- CdZnTe2 (Cm), N on Te's site, site 2a at 0.81 0 0.8, in the growth that favours it most: r2SCAN+rVV10 with HSE06 band edges defect formation energy E^f for a mid-gap Fermi level 2.09 eV